First-principles data

[r2SCAN meta-GGA] Ir impurity at the bcc-Mo Σ19(116)[1-10] STGB, substituting for Mo 0.9 Å from the boundary plane, one solute atom per 0.61 nm² (remark: this method missed its lab check): segregation energy relative to a substitutional site in bulk Mo (negative = favorable segregation) = -1.30 eV
[r2SCAN meta-GGA] Ga at the Mo(001)/TiN(001) coincidence interface, substituting for Mo 1.8 Å from the interface plane, one solute atom per 0.79 nm², matched at 8:9 surface cells, rotated by 45°, TiN strained by -0.7% and -0.7% (remark: not checked against measurements; an idealized interface, with no sites tried inside the TiN): segregation energy relative to a substitutional site in bulk Mo (negative = favorable segregation) = -1.64 eV
[r2SCAN meta-GGA] interfacial Ag at coincident Mo(110)/Ti(0001), substituting on the most compressed Mo site, one solute atom per 1.05 nm², matched at 15:14 surface cells, rotated by 0.4°, Ti strained by 1.4% and -0.6% (remark: not checked against measurements; an idealized interface, with no sites tried inside the Ti; the partner has distorted; a lower, rearranged form isn't counted): segregation energy relative to a substitutional site in bulk Mo (negative = favorable segregation) = 0.17 eV